Within rSCAN, a substitutional Ti impurity at the Nb site (TiNb) in monoclinic tantalum niobium carbide Ta2NbC3 in No. 12 (sublattice concentration 1/5) (remark: doubtful: it includes the strain energy of another functional's geometry) is found to have a substitution energy E_sub of -1.2 eV. Within GLLB-SC, a sheet of SnPtS3Se in Pm (1 layer) is found to have a me* of 0.52 mₑ. La4O2Se3S in Pmc21 was studied in PBEsol, where its theoretical density equals 5.873 g cm⁻³, its ⟨dNN⟩ equals 2.587 angstrom, its lattice parameter along the a axis equals 4.105 angstrom, its cell length b equals 7.194 angstrom, its lattice parameter c equals 16.40 angstrom and its mean nearest-neighbour (NN) distance of sulfur for a coordination number of 3 equals 2.902 angstrom. Within PET-OMAD-S (machine-learned potential), a substitutional Ba impurity at the La site (BaLa) in tetragonal lanthanum ruthenium phosphide LaRu2P2 in No. 139 (sublattice concentration 1/5) is found to have a substitution energy E_sub of 0.9 eV.